Simulation summary

| crystal | space group | system | method | remark | result |
|---|---|---|---|---|---|
| Ga7AlAs8 | F-43m | interstitial W, an ordered alloy, in the growth that favours it most, with chemical potentials relative to the elements of 0 eV for W | r2SCAN with HSE06 band edges | a lower state may be missing; an unsure finite-size correction; not checked against measurements | energy of formation for net charge +4 with the electron chemical potential at the VBM 4.69 eV |
| cubic CdMg₃Te₄ | P4̄3m | N(Te) center, ordered alloy, under the most favorable growth conditions for the defect, Δμ_N = -1.03 eV and Δμ_Te = -1.03 eV relative to the elemental phases | r2SCAN+rVV10 with HSE06 band edges + a polaron self-interaction correction | not checked against measurements | energy of formation for net charge 0 with the electron chemical potential at the VBM 2.96 eV |